Calculations on Eu3AlVS7 (P63) with r2SCAN yield an average net Bader charge per Eu atom of 1.74 e, an average net Bader charge per Al atom of 2.36 e, an average net Bader charge per V atom of 1.54 e and an average net Bader charge per S atom of -1.30 e.